DFT results

Q: What does optPBE-vdW give for Co replacing Ti (CoTi) (7-fold site) in Ti5Te4 [No. 87] (1 of 15 replaced)?
A: The density of states N(E) averaged over approximately EF ± 0.4 eV is 1.010 states/eV per atom.

Task: estimate the DFT (r2SCAN) result for Nb2CuSi2(100) surface [No. 71] (t_film = 5.5 Å).
Answer: density of states N(E) averaged over approximately EF ± 0.2 eV 1.031 states/eV per atom

Q: What does DFT (r2SCAN) give for the (100) surface of RuNiCuAl2 [I4mm] (8.9 Å film)?
A: The γ_surf is 2.44 J m⁻².

Task: estimate the DFT-PBEsol result for Ca3Co4Ga2(001) surface [No. 12] (t_film = 7.7 Å).
Answer: maximum site-projected spin moment 1.164 μB

Task: estimate the SevenNet-0 (machine-learned potential) result for Ti4TaFe5 [P4/mmm].
Answer: min. optical phonon freq. at Γ (imag. as negative) 18.48 1/cm

Task: estimate the DFT-PBEsol result for a neutral Pd antisite on the Sc site (PdSc) in ScPdZn4 [No. 216] (24-site supercell, all Δμ = 0 relative to the elemental phases).
Answer: E_form -0.05 eV

Q: What does vdW-DF-C09 give for Ca2SCl2 [R-3m]?
A: The bulk modulus B0 is 29 GPa.

Task: estimate the DFT (LDA) result for a neutral S-site vacancy (VS) in Zr3N2S [No. 194] (48-site supercell, all Δμ = 0 relative to the elemental phases) (remark: doubtful: it includes the strain energy of another functional's geometry).
Answer: E_form 4.63 eV

Q: What does DFT-PBEsol give for Pb replacing Ga (PbGa) in La4GaSn3 [No. 25] (1 of 4 replaced)?
A: The ΔE_sub is -0.15 eV.

Q: What does MS-B86bl give for a neutral F interstitial defect (F_i) in Rb2TeO4 [No. 139] (supercell size: 35 atoms)?
A: The net spin magnetization integrated over the cell is 1 μB and the maximum site-projected spin moment is 0.138 μB.

Task: estimate the r2SCAN+D4+SOC result for Bi substituting for S (site 3 of 3) in Cu3SbS4 [Pmn21] (1 in 16).
Answer: density of states N(E) averaged over approximately EF ± 0.4 eV 0.404 states/eV per atom

Q: What does DFT (r2SCAN) give for Cd replacing Mg (CdMg) (next to 7 Ag, 4 Mg and 3 Pd) in Mg4Pd2Ag3 [No. 164] (1 of 16 replaced)?
A: The density of states N(E) averaged over approximately EF ± 0.4 eV is 0.330 states/eV per atom.

Task: estimate the HSE12s result for Fe4CoGa(110) surface [No. 123] (t_film = 8.1 Å) (remark: doubtful: the cells may be in different spin or electronic states, so their differences needn't come from the stated change).
Answer: density of states N(E) averaged over approximately EF ± 0.2 eV 0.250 states/eV per atom, spin polarization near the Fermi level 7.14 % and maximum site-projected spin moment 3.417 μB

Q: What does r2SCAN+SOC give for Ag7Au2Cu [No. 6] (remark: doubtful: it includes the strain energy of another functional's geometry)?
A: The enthalpy of mixing ΔH_mix from the P2/m end members Ag9Cu and Au9Cu is -35.95 meV atom⁻¹.

Task: estimate the PET-OMat-S (machine-learned potential) result for SrCa3Se4 [No. 74].
Answer: Voigt–Reuss–Hill shear modulus 30.68 GPa, Hill Young's modulus EH 75.19 GPa, Γ-point frequency of the computational cell's topmost phonon branch 202.5 1/cm, Poisson's ratio from the Hill-averaged bulk and shear moduli 0.226, polycrystalline longitudinal elastic wave velocity vl 4.703 km/s and polycrystalline shear wave velocity 2.800 km/s

Task: estimate the DFT-PBEsol result for Y2Rh2Zn [No. 15].
Answer: min. optical phonon freq. at Γ (imag. as negative) 74.43 1/cm